Calculated properties

1. Bi3Sn3Cu4Au2 (space group P3m1): DFT-LDA DOS within ~0.4 eV of EF 0.415 states/eV per atom
2. Ir4CaSi2 (space group P4_2/mnm): WC DOS within ~0.4 eV of EF 0.662 states/eV per atom
3. PdV5 (space group C2/m), point defect Nb_V (site 2 of 3), 1 of 20 replaced: HSE06 hybrid DFT DOS within ~0.4 eV of EF 0.668 states/eV per atom
4. Nb2TiSi5Ge (space group C2): optB86b-vdW DOS within ~0.4 eV of EF 0.298 states/eV per atom
5. Zr5Sn4 (space group P63/mcm), Pb substituting for Sn (8-fold site), 6.25% Pb: HSE06 hybrid DFT DOS within ~0.4 eV of EF 0.442 states/eV per atom
6. Mo3VS4Se4 (space group Imm2), Fe substituting for Mo (next to 4 S and 2 Se), 1 in 6: HISS DOS within ~0.4 eV of EF 0.016 states/eV per atom
7. AuBaP (space group P6_3/mmc): r2SCAN+SOC DOS within ~0.4 eV of EF 0.126 states/eV per atom
8. AmSb (space group R-3m), point defect La_Am, 1 of 14 replaced: r2SCAN meta-GGA DOS within ~0.4 eV of EF 1.765 states/eV per atom, near-EF spin polarization 7.60 %, total spin magnetic moment of the cell 6.247 μB, max. atomic spin moment ms 6.507 μB
9. Ta2AuAl (space group Immm), Cu substituting for Au, 1 in 9: optPBE-vdW DOS within ~0.4 eV of EF 0.610 states/eV per atom
10. Pt2GeBi (space group Pbcm): r2SCAN meta-GGA DOS within ~0.4 eV of EF 0.428 states/eV per atom
11. RaNa2As2 (space group I4/mmm), point defect Si_As, 1 of 18 replaced: DFT (PBEsol) DOS within ~0.4 eV of EF 0.293 states/eV per atom
12. TaNbW2Mo4 (space group P2/m): DFT (PBEsol) DOS within ~0.4 eV of EF 0.475 states/eV per atom, Voigt–Reuss–Hill shear modulus 119.1 GPa, E_Hill 311.4 GPa, max. Γ phonon freq. (computed cell) 263.9 cm^-1, ν_VRH 0.308, longitudinal sound speed in the polycrystalline material 5.659 km s⁻¹
13. Hf2GaBi3 (space group P-4m2), neutral Bi vacancy (5-fold site), 24-atom cell: HSE06 hybrid DFT DOS within ~0.4 eV of EF 0.385 states/eV per atom
14. In2La6NO (space group Fm-3m), point defect Sn_In, 1 of 8 replaced: OFR2 (remark: doubtful) DOS within ~0.4 eV of EF 0.569 states/eV per atom
15. GaTi4C3 MAX phase, point defect Nb_Ti (3-fold site), dopant: Nb, 12.5%: DFT (PBEsol) DOS within ~0.4 eV of EF 0.288 states/eV per atom
16. Al2Zn2Ca (space group I4/mmm), neutral point defect Vac_Ca, periodic cell with 25 atoms: HSE06 hybrid DFT DOS within ~0.4 eV of EF 0.326 states/eV per atom
17. PdPt2Co5 (space group I4/mmm), point defect Au_Co (next to 6 Co, 2 Pd and 4 Pt), 1 of 20 replaced: DFT (PBEsol) DOS within ~0.4 eV of EF 1.132 states/eV per atom, near-EF spin polarization -61.11 %, total spin magnetic moment of the cell 38.84 μB, max. atomic spin moment ms 1.877 μB
18. MoTiNb2C4 (space group I-4m2), neutral point defect Nb_Ti, periodic cell with 32 atoms: DFT (PBEsol) DOS within ~0.4 eV of EF 0.403 states/eV per atom
19. ordered La4As2.5P0.5 (space group I-4), point defect Sb_As (site 2 of 2), dopant: Sb, 10%: r2SCAN+SOC DOS within ~0.4 eV of EF 0.801 states/eV per atom
20. GaY3N (space group Cmcm), neutral point defect Vac_N, periodic cell with 30 atoms: r2SCAN meta-GGA DOS within ~0.4 eV of EF 0.703 states/eV per atom
21. WH (space group P-3m1), point defect Ta_W, 1 of 18 replaced: WC DOS within ~0.4 eV of EF 0.396 states/eV per atom
22. BiLa2O2 (space group I4/mmm), point defect C_O, 1 of 10 replaced: MS1 DOS within ~0.4 eV of EF 0.296 states/eV per atom
23. TiMnFePt (space group F-43m): N12 DOS within ~0.4 eV of EF 0.689 states/eV per atom, near-EF spin polarization 16.05 %, max. atomic spin moment ms 3.205 μB
24. In3Pd4CaSr2 (space group C222), point defect K_Sr, 1 of 6 replaced: HSE06 hybrid DFT DOS within ~0.4 eV of EF 0.432 states/eV per atom
25. Sn3AuCa3Ge2 (space group P31m): r2SCAN-L DOS within ~0.4 eV of EF 0.396 states/eV per atom
26. In2Ni6C (space group P4/mmm): HSE06 hybrid DFT DOS within ~0.4 eV of EF 0.432 states/eV per atom
27. BiIn4AuNi6 (space group P-6m2), point defect Pb_In (site 2 of 3), 1 of 12 replaced: r2SCAN meta-GGA DOS within ~0.4 eV of EF 0.521 states/eV per atom
28. Sn2Ni3Sb (space group Cmcm): DFT (PBEsol) DOS within ~0.4 eV of EF 0.479 states/eV per atom
29. GaIrY (space group Pnma), point defect Ti_Y, 1 of 8 replaced: HLE17 DOS within ~0.4 eV of EF 0.597 states/eV per atom
30. Ru2LaGeN (space group Cmcm): optB88-vdW DOS within ~0.4 eV of EF 0.526 states/eV per atom
31. Cu3SbTe4 (space group Pmn2_1): DFT (PBEsol) DOS within ~0.4 eV of EF 0.423 states/eV per atom, Voigt–Reuss–Hill shear modulus 18.04 GPa, E_Hill 48.98 GPa, ν_VRH 0.358, longitudinal sound speed in the polycrystalline material 3.592 km s⁻¹, S-wave velocity of the polycrystalline material 1.691 km s⁻¹
32. PtRb3O4 (space group I4/mmm): BEEF-vdW DOS within ~0.4 eV of EF 0.971 states/eV per atom